Computed values

interstitial H near the interface of amorphous Al2O3 on ZnO(11-20), z = 1.8 Å into a-Al2O3 (z = 0 at interface 1), nearest bonded atoms 1 O at q = +1 and 1 Al at q = -1 by TASK (remark: one site in one model; one charge is only metastable; not converged with the cell's size; the same calculation in HSE06 missed its lab check) => ε(+1/0) − E_VBM, ZnO 4.84 eV, ε(+1/-1) − E_VBM, ZnO 2.73 eV